Calculated properties

formula  space group  functional  result
In7GeIrO8  F-43m  r2SCAN  volume per atom 15.4 A^3/atom
Sr1 Zn4 Zr1  #191  r2SCAN  n(Zr 4d) per atom summed over filled states 3.9; Zr 4d-band center vs. E_F (occupied states) -1.85 eV; n(Zn 3d) per atom summed over filled states 10; Zn 3d-band center vs. E_F (occupied states) -7.30 eV
La1 Rh1 Zn1  #12  r2SCAN  ε_2^inter(0.5 eV) 54; ε_2^inter(0.75 eV) 31; ε_2^inter(1 eV) 24; ε_2^inter(1.25 eV) 25; ε_2^inter(1.5 eV) 21; ε_2^inter(2 eV) 17
Cs2 Li1 S4 V1  #70  r²SCAN+rVV10  electron effective mass 1.70 mₑ
FeBr₂·4H₂O  #14  r²SCAN+U+rVV10  avg. spin mag. moment per Fe (own + induced) 4 μB
La3 Mo2 N6  #139  r2SCAN  average Bader charge of La 1.86 e; average Bader charge of Mo 1.88 e; average Bader charge of N -1.56 e
Br5 Na1 Pu1 Rb2  #36  r²SCAN+U  net magnetic moment μ 0.67 μ_B/atom
Nb1 O2  #12  r2SCAN  reflection dip wavelength λ_dip 690 nm; reflectivity at the dip 26 %
Fe1 O12 P3 Sr1 Ti1  #161  HSE06  largest sphere-integrated Fe moment magnitude 4.08 μB
C₃₆H₂₂F₁₀  #2  r2SCAN  r2SCAN band gap without spin-orbit coupling 1.53 eV
Sc2Cu2Al  P4/mbm  r2SCAN  stiffness matrix element C11 154 GPa; stiffness matrix element C12 65.2 GPa; stiffness matrix element C13 85.0 GPa; stiffness matrix element C33 113 GPa; stiffness matrix element C44 64.8 GPa; stiffness matrix element C66 46.6 GPa
Au4 Ca3 In4  #71  r2SCAN  formation energy from the elements -0.68 eV per atom
Au3 Cu3 Zn2  #71  r2SCAN  n(Cu 3d) per atom summed over filled states 9.8; Cu 3d-band center vs. E_F (occupied states) -2.73 eV; n(Au 5d) per atom summed over filled states 9.7; Au 5d-band center vs. E_F (occupied states) -5.17 eV; n(Zn 3d) per atom summed over filled states 10; Zn 3d-band center vs. E_F (occupied states) -7.93 eV
Ge1 Ir2 Li2 Sn1 Zr2  #115  r2SCAN  nearest-neighbour Li–Ge distance 2.70 Å; nearest-neighbour Li–Zr distance 2.70 Å; nearest-neighbour Zr–Ir distance 2.72 Å; nearest-neighbour Ir–Sn distance 2.78 Å
Ca1 In1 Ir1 Sn1  #36  r2SCAN  n(Ir 5d) per atom summed over filled states 8.3; Ir 5d-band center vs. E_F (occupied states) -2.39 eV; n(In 5s) per atom summed over filled states 1.3; In 5s-band center vs. E_F (occupied states) -5.76 eV; n(In 5p) per atom summed over filled states 2.3; In 5p-band center vs. E_F (occupied states) -3.03 eV
LaZnIn3  I-4m2  r2SCAN  ε_2^inter(0.5 eV) 59; ε_2^inter(0.75 eV) 45; ε_2^inter(1 eV) 49; ε_2^inter(1.25 eV) 34; ε_2^inter(1.5 eV) 28; ε_2^inter(2 eV) 29
Cs2LiMnS4  Fddd  r²SCAN+rVV10  energy offset ΔE to the next same-spin valence band 0.01 eV
Au1 Ir1 Sr3  #12  r2SCAN  average Bader charge of Sr 1.13 e; average Bader charge of Ir -1.58 e; average Bader charge of Au -1.80 e
Cu1 Hf1 Pt1  #63  r2SCAN  formation energy from the elements -0.82 eV per atom
I6 Li2 Se1  #148  r²SCAN+rVV10  in-plane electron effective mass m*_ab 1.9 mₑ; electron mass parallel to the c-axis 1.6 mₑ
Ag1 La2 Mg3  #25  r2SCAN  shear modulus μ 20.7 GPa; Young's modulus 52.6 GPa; Poisson coefficient 0.27; volumetric mass density 4.69 g/cc; bulk modulus B 36.9 GPa; universal elastic anisotropy index 0.31
Hf4 S8 Sr1  #166  r2SCAN  D(E_F) with spin-orbit interaction 0.32 per eV per atom
langasite Ba₃Co₃(TeO₆)(PO₄)₂  -  r²SCAN+U  m*_DOS (electrons) 0.59 mₑ; N_C (300 K) 1.1e+19 per cm³; CB1–CB2 separation within the CBM spin channel 0.17 eV; valence-band density-of-states effective mass 16 mₑ; N_V (300 K) 1.6e+21 per cm³; energy offset ΔE to the next same-spin valence band 0.00 eV
Mg3 Po1 Se2  #9  r²SCAN+rVV10  n(Po 6p) per atom summed over filled states 5.3; occupied Po 6p band center relative to the valence band maximum -1.13 eV; n(Se 4p) per atom summed over filled states 5.4; occupied Se 4p band center relative to the valence band maximum -2.23 eV